DFT results

formula & space group & case & theory & remark & result \\
\hline
(001) La$_{5}$V$_{3}$O$_{7}$Se$_{6}$ surface & Pmmn & Se termination above 2 La & r²SCAN & - & work function 3.96 eV \\
ScMgPt2Ga4 & Amm2 & (102) surface, ending in Sc over Ga and, on the other side, ending in Mg over Ga & r²SCAN & - & mean surface energy 1.30 J/m²; mean tensile surface stress averaged over directions 0.6 N/m \\
ordered Ba$_{0.25}$Ca$_{0.75}$Br$_{2}$ & R$\bar{3}$m & - & r²SCAN+rVV10 & - & exfoliation energy 10.0 meV/Å²; exfoliation energy 57 meV/atom; layer ionisation energy 7.88 eV; layer electron affinity 2.50 eV \\
m-zirconium oxide & - & gallium-on-zirconium substitution next to a hafnium-on-zirconium substitution & PBE0 & the host may rearrange around Ga_Zr–Hf_Zr(+1) & transition level above valence band (+1/0) 0.85 eV \\
BaSrAs2 & P-62m & (11-20) surface, ending in half a plane of Sr over 2 Sr, from the bulk band edges & HSE & - & electron affinity 1.88 eV \\
cadmium(II) telluride & - & manganese hopping between interstitial positions, doubly positive, unpaired electrons: 5 & r²SCAN & The lowest form's or the saddle's largest moves, in the smaller cell and then in HSE06, add up to over 0.8 Å, so HSE06's value is less sure; this method missed its lab check & migration barrier (in all three dimensions) 0.60 eV \\
NdRh3Si2 & Imma & (101) surface, ending in Rh over 2 Si and, on the other side, ending in 2 Si over NdRh2 & r²SCAN & - & mean surface energy 1.82 J/m²; mean tensile surface stress averaged over directions 1.8 N/m \\
monoclinic hafnium dioxide & - & sulfur-on-oxygen substitution next to a vacant hafnium site & HSE & the host may rearrange around S_O–v_Hf(+4); S_O–v_Hf can rearrange into a lower defect & net spin moment (charge +4) 0 μB \\
(11$\bar{2}$0) Eu$_{4}$OBr$_{6}$ surface & P6$_{3}$mc & Br (out of EuBr$_{2}$) termination above EuBr (out of EuBr$_{2}$) and Eu$_{2}$OBr$_{2}$ & r²SCAN+rVV10 & - & tensile surface stress averaged over directions 0.2 N/m \\
Pb$_{4}$O(BO$_{3}$)(PO$_{4}$) & P2$_{1}$/c & sulfur-on-oxygen substitution, Wyckoff 4e, x = 0.21, y = 0.72, z = 0.16 & HSE & - & transition level above valence band (+4/+2) 0.74 eV; transition level below conduction band (+4/+2) 3.17 eV; transition level above valence band (+2/0) 0.93 eV; transition level below conduction band (+2/0) 2.98 eV \\
baryte (barium sulphate) & - & sodium-on-barium substitution & HSE & further charges may be stable & transition level above valence band (0/-1) 0.66 eV; transition level below conduction band (0/-1) 7.46 eV \\
HgCd2Se3 & Cc & Se vacancy, site 4a at 0.37 0.42 0.12 & r²SCAN+rVV10 with HSE06 band edges & further charges may be stable & transition level above valence band (+2/0) 0.67 eV; transition level below conduction band (+2/0) 0.27 eV \\